Re transport along the coincidence interface of Mo(110) with TiN(111), Ti-terminated, 14:13 surface unit cells, twist angle 0.8°, in-plane strain in TiN of 0.2% and -2.7% by r²SCAN (remark: this method missed its lab check; an idealized interface; may depend on the cell's width) => migration barrier of the Re interstitial or interstitialcy (along [-111]) 0.72 eV, migration barrier of the Re interstitial or interstitialcy (along [1-12]) 0.72 eV